| Crystal | Case | Functional | Remark | log10 of the Cu(111)/SiO2 uptake rate ratio at 150 °C |
|---|---|---|---|---|
| bare Cu(111) versus amorphous SiO2 with 4.1 OH per nm² | initial uptake of tetrakis(tert-butoxo)hafnium after the inhibitor (dimethylamino)trimethylsilane (100 Pa; a layer with a one-molecule gap in each cell wherever it stays), precursor at 10 Pa | transition-state theory on rev-vdW-DF2//r²SCAN+rVV10 (no better than guessing on published processes) | this method missed its lab check on sticking probabilities; first steps on ideal surfaces, not a film's selectivity; one patch of a glass that a learned potential made; the slab has a lower form; this approach missed its lab check on selectivity; uptake on SiO2 may be too high | 5.3 |